PbCaSr2Te4 (No. 10) (+1.5% uniaxial strain along [001]) was studied in HSE06, where its computed band gap equals 2.76 eV. Within revTPSS, CsRb2BiF6 (R3) is found to have a computed band gap of 5.09 eV. Within HSE06@PBE, MgZnO2 (R3m) is found to have a computed band gap of 3.46 eV. Measurements on Mg0.5Zn0.5O (alloy) find a band gap of 4.5 eV (film, metastable solid solution). V3HfSi2C6 (No. 156) was studied in PBEsol+DMFT, where its computed band gap equals 0.00 eV. B1 GaN (-1% biaxial strain in the (111) plane) was studied in DSH, where its computed band gap equals 2.54 eV. Experimentally, unstrained GaN (wurtzite, P63mc) has a band gap of 3.4 eV (at Γ). ZnCo4Sc (No. 216) was studied in PBEsol+SOC, where its computed band gap equals 0.00 eV. Within LDA, IrCsTe2 (No. 166) is found to have a computed band gap of 0.73 eV. Within PBE0, Sn2CdZnP3Sb (No. 1) is found to have a computed band gap of 1.55 eV.